First-principles data

CuKSbCl₆ (P1) was studied in r2SCAN+rVV10, where its net magnetic moment equals 0.00 μB per atom.
Within r2SCAN+rVV10, AgPtBa₄ (C2/c) is found to have a net magnetic moment of 0.07 μB per atom.
Within r2SCAN+U, FeCoCaF₆ (P4₂nm) is found to have a net magnetic moment of 0.11 μB per atom.
Within r2SCAN+rVV10, ScLa₆Te₈ (R3̄) is found to have a net magnetic moment of 0.00 μB per atom.
Within r²SCAN, NbCs₂F₆ (Cmcm) is found to have a net magnetic moment of 0.11 μB per atom.
Within r2SCAN+U, LiCrO2 (Fd-3m) is found to have a net magnetic moment of 0.00 μB per atom.
Within r2SCAN+rVV10, ZrLaSe₃ (C2/m) is found to have a net magnetic moment of 0.00 μB per atom.
Al₆ZrSc₅ (Immm) was studied in r²SCAN, where its net magnetic moment equals 0.00 μB per atom.
Li3NpPu2Te6 (C2/m) was studied in r2SCAN+rVV10, where its net magnetic moment equals 1.17 μB per atom.
Within r2SCAN+U, Co₃NiCs₂F₁₂ (C2/m) is found to have a net magnetic moment of 0.17 μB per atom.
Within r2SCAN+U+rVV10, PdFe₂KI₈ (P1̄) is found to have a net magnetic moment of 0.00 μB per atom.
RhCuAg₂O₄ (P2/m) was studied in r²SCAN, where its net magnetic moment equals 0.00 μB per atom.